Crystal; Symmetry; Method; Result
La8As3PS4; R-3m; r2SCAN+rVV10; "interband ε2 (0.5 eV) 3.9; interband ε2 (0.75 eV) 1.2; interband ε2 (1 eV) 0.53; interband ε2 (1.25 eV) 0.32; interband ε2 (1.5 eV) 0.28; interband ε2 (2 eV) 1.1"
Y4PdAu3; Pmm2; r2SCAN meta-GGA; "interband ε2 (0.5 eV) 70; interband ε2 (0.75 eV) 57; interband ε2 (1 eV) 39; interband ε2 (1.25 eV) 29; interband ε2 (1.5 eV) 20; interband ε2 (2 eV) 11"
Ba2Au6GeSb; C2/m; r2SCAN meta-GGA; "interband ε2 (3 eV) 8.5; interband ε2 (5 eV) 4.9"
Sc5HfAl6; Immm; r2SCAN meta-GGA; "interband ε2 (0.5 eV) 31; interband ε2 (0.75 eV) 21; interband ε2 (1 eV) 23; interband ε2 (1.25 eV) 25; interband ε2 (1.5 eV) 30; interband ε2 (2 eV) 30"
TiSb; P213; r2SCAN meta-GGA; "interband ε2 (3 eV) 17; interband ε2 (5 eV) 14"
CaMg4In15; P4/mmm; r2SCAN meta-GGA; "interband ε2 (3 eV) 5.3; interband ε2 (5 eV) 1.4"
Ir3Zn5; I4/mmm; r2SCAN meta-GGA; "interband ε2 (0.5 eV) 45; interband ε2 (0.75 eV) 44; interband ε2 (1 eV) 27; interband ε2 (1.25 eV) 24; interband ε2 (1.5 eV) 26; interband ε2 (2 eV) 18"
HfNb3; Immm; r2SCAN meta-GGA; "interband ε2 (3 eV) 16; interband ε2 (5 eV) 15"
HfPd2; Cmcm; r2SCAN meta-GGA; "interband ε2 (3 eV) 14; interband ε2 (5 eV) 14"
GeNb3O6; P63/mcm; r2SCAN meta-GGA; "interband ε2 (0.5 eV) 1.3; interband ε2 (0.75 eV) 1.2; interband ε2 (1 eV) 1.1; interband ε2 (1.25 eV) 0.70; interband ε2 (1.5 eV) 0.02; interband ε2 (2 eV) 0.68"
Ca2LaAg9; R-3m; r2SCAN meta-GGA; "interband ε2 (0.5 eV) 124; interband ε2 (0.75 eV) 73; interband ε2 (1 eV) 36; interband ε2 (1.25 eV) 19; interband ε2 (1.5 eV) 13; interband ε2 (2 eV) 7.6"
Rh2MoGa; P4/mmm; r2SCAN meta-GGA; "interband ε2 (0.5 eV) 32; interband ε2 (0.75 eV) 33; interband ε2 (1 eV) 36; interband ε2 (1.25 eV) 36; interband ε2 (1.5 eV) 41; interband ε2 (2 eV) 34"